Computed values

DFT-PBEsol gives the band of the O-H stretch of weakly hydrogen-bonded OH bonded to Si (the lower in wavenumber of 2 such; one mode per cell) at the reacting site before the step O-HfCl3* + glycol → O-HfCl2(OCH2CH2OH)* + HCl (earlier: HfCl4 binds at O-H and loses Cl as HCl) on (101)-oriented alpha-cristobalite SiO2 with 4.9 Q3 Si-OH surface sites per nm² (computational cell 1.6 nm² in area) a bond length averaged over the stretching bonds of 0.984 Å.